{"compound": "MoO2I2* → MoOI2* + O* on Mo(321)", "method": "rev-vdW-DF2", "remark": "it probably has a faster way to split; further bonds break past the saddle", "Mo-O distance in the transition state (breaking bond) [Å]": 2.37, "magnitude of the transition state's imaginary frequency (rigid slab) [cm-1]": 71, "net Bader charge on the adsorbate in the transition state [e]": -2.27, "zero-point correction to the forward barrier [eV]": -0.01}